{"formula": "reaction MoH2Cp2* → MoHCp2* + H* on Si-terminated hexagonal MoSi2(10-11)", "xc": "rev-vdW-DF2", "d(Mo–H) at the transition state for the bond being cleaved [Å]": 2.25, "ν_imag of the transition state (magnitude, slab frozen) [cm-1]": 95, "net QTAIM charge on the adsorbate in the transition state [e]": 0.07, "zero-point energy correction to the forward activation energy [eV]": -0.03}